rev-vdW-DF2//r2SCAN+rVV10 gives NH adsorbed on the fluorinated α-Al2O3(0001) surface with a bridging F density of 15.3 nm⁻² (adsorbed without dissociation, 0.73/nm²) (remark: not checked against measurements; at best metastable, as a reacted form is lower in r2SCAN+rVV10) an E_ads (negative for stable adsorption) of -0.09 eV. RPBE//rev-vdW-DF2 gives BH3 adsorbed on the (111) face of rhodium with an existing adlayer of 1.9 acac/nm² (1.57 nm² cell, acac: acetylacetonate) (remark: the same calculation in rev-vdW-DF2 missed its lab check on clean surfaces) an adsorption energy (negative values indicate binding) of -1.83 eV. rev-vdW-DF2//r2SCAN+rVV10 predicts that C2H4/Cl/Si0.5Ge0.5(100)-(2×1) with 1 ML Cl, i.e. one Cl per surface dimer atom (adsorbed without dissociation, 0.82/nm²) (remark: not checked against measurements; one random arrangement of the alloy; at best metastable, as a reacted form is lower in r2SCAN+rVV10) has an E_ads (negative for stable adsorption) of -0.15 eV. HSE06-D3//r2SCAN+rVV10 predicts that adsorbed WCl6 on TMS-capped α-cristobalite SiO2(101), 2.4 O-TMS/nm² and 2.4 OH/nm² (adsorbed without dissociation, 0.61/nm²) (remark: not checked against measurements; one of several forms of this termination) has an E_ads (negative for stable adsorption) of -0.61 eV. r2SCAN+rVV10 predicts that SiH3(NMe2) adsorbed on bare amorphous InGaZnO4 (adsorbed without dissociation, 0.86/nm²) (remark: not checked against measurements; one small patch, and a learned potential made the glass; at best metastable, as a reacted form is lower in r2SCAN+rVV10) has an E_ads (negative for stable adsorption) of -2.23 eV. r2SCAN+rVV10 predicts that SiH4 adsorbed on bare W(110) (coverage 0.88 per nm², intact) (remark: this method missed its lab check; partly dissociated, with a bond stretched by over 18%; at best metastable, as a reacted form is lower in r2SCAN+rVV10) has an E_ads (negative for stable adsorption) of -3.14 eV. r2SCAN+rVV10 in VASP gives B2H6 adsorbed on the clean MgO(100) surface (adsorbed without dissociation, 0.71/nm²) (remark: not checked against measurements; at best metastable, as a reacted form is lower in r2SCAN+rVV10) an E_ads (negative for stable adsorption) of -0.34 eV. HSE06-D3//r2SCAN+rVV10 gives N2O adsorption on clean Ia-3 In2O3(111) (adsorbed without dissociation, 0.56/nm²) an E_ads (negative for stable adsorption) of -0.44 eV. r2SCAN+rVV10 gives SiHCl3 adsorbed on Cl-terminated Si(100)-(2×1) with one Cl per dimer atom (adsorbed without dissociation, 0.85/nm²) (remark: not checked against measurements) an E_ads (negative for stable adsorption) of -0.27 eV. HSE06-D3//r2SCAN+rVV10 gives Mo(NMe2)4 adsorbed on bare Cu2O(111) (coverage 0.81 per nm², intact) (remark: not checked against measurements; partly dissociated, with a bond stretched by over 18%) an E_ads (negative for stable adsorption) of -3.41 eV. rev-vdW-DF2 gives Ti(OiPr)4 adsorbed on bare NiSi(010), in the setting Pnma, whose b is the shortest axis (adsorbed without dissociation, 0.44/nm²) (remark: not checked against measurements; partly dissociated, with a bond stretched by over 18%; the thin slab distorts; the surface is metastable, as it has a lower form) an E_ads (negative for stable adsorption) of -2.97 eV. rev-vdW-DF2//r2SCAN+rVV10 predicts that H2S on AlN(0001) where there are three F to every four outermost Al atoms (adsorbed without dissociation, 1.00/nm²) (remark: not checked against measurements; the slab has an unscreened polarization field; a bond of the surface opens) has an E_ads (negative for stable adsorption) of -1.58 eV.